When the reaction O-H* + Mo(cht)(CO)3 → O-Mo(CO)3(cht·H)* (Mo(cht)(CO)3 = tricarbonyl(cycloheptatriene)molybdenum) at a full inhibitor layer of (dimethylamino)trimethylsilane (bound by SiMe3(NMe2) + H* → SiC3H9* + C2H7N; 2.8 per nm²), less one molecule per cell, on a-SiO2 (4.1 OH/nm²) (1.45 nm² cell, gas at 10 Pa) is calculated with transition-state theory on r²SCAN+rVV10 (remark: not checked against measurements; from a constrained structure, not a true saddle; one patch of a glass that a learned potential made; the product can fall back, so it assumes a further step that takes 1 s; the slab has a lower form; with estimated vibrations), the log10(net TOF / s⁻¹) at 150 °C, without competing reactions is -12.1, the log10(net TOF / s⁻¹) at 250 °C, without competing reactions is -12.5 and the log10(net TOF / s⁻¹) at 350 °C, without competing reactions is -12.7.